Calculated properties

[r2SCAN+rVV10] Si(001)-2×1 with adsorbed H on all spectator sites, band of the antisymmetric N-H stretch of NH2 bonded to Ge (one mode per cell) at the reacting site after the step NH3(g) → NH2* + H* (at the two atoms of one dimer (bare Ge and bare Ge)), 2.4 nm² surface cell (remark: the product may have lower forms): d_avg of the bonds involved in the stretching mode = 1.014 Å, Cartesian force constant of the bonded pair projected onto the bond axis = 41.5 eV/Å²
[rev-vdW-DF2] a-SiO2 terminated by OH at an areal density of 4.1 nm⁻², band of the Si-O stretch of OH bonded to Hf and Si (mixed with the bend of OH bonded to Si; one mode per cell) at the reacting site after the step O-H* + HfCl4 → O-HfCl3* + HCl, 1.5 nm² surface cell (remark: one small patch, and a learned potential made the glass; the product may have lower forms): d_avg of the bonds involved in the stretching mode = 1.687 Å